Computed values

With DFT-r2SCAN, we obtain for Ba3Al5 (P63/mmc) a magnetic moment of 0.0 μB/atom.

Calculations on Hg₂CdZnS₄ (I-4) with r2SCAN+rVV10 yield a magnetic moment of 0.0 μB/atom.

Calculations on Cu₈Sn₃GeS₁₂ (P1) with B3LYP yield a magnetic moment of 0.0 μB/atom.

With DFT-r2SCAN, we obtain for ScPd₃Sn (Cmcm) a magnetic moment of 0.0 μB/atom.

With rev-vdW-DF2, we obtain for Ne₆₃Cu (Fm-3m) (remark: the magnetic order is undecided) a magnetic moment of 0.0 μB/atom.

With DFT-r2SCAN, we obtain for YBO3 (Cmcm) a magnetic moment of 0.0 μB/atom.

With r2SCAN+rVV10, we obtain for Th₃Cu₁₁ (Immm) a magnetic moment of 0.0 μB/atom.

Calculations on CoGe₃S₈F₄₈ (C2/m) with r2SCAN+rVV10 (remark: the magnetic order is undecided) yield a magnetic moment of 0.1 μB/atom.

With DFT-PBEsol, we obtain for ScHf₃S₆ (C2/m) a magnetic moment of 0.0 μB/atom.

With DFT-HSE06, we obtain for LaTa(PO₄)₂(SO₄) (Cc) a magnetic moment of 0.0 μB/atom.

With DFT-r2SCAN, we obtain for Li₄MnNbW₂O₁₂ (P1) a magnetic moment of 0.0 μB/atom.

With r2SCAN+U, we obtain for Ba₂NpMoO₆ (I4/m) a magnetic moment of 0.0 μB/atom.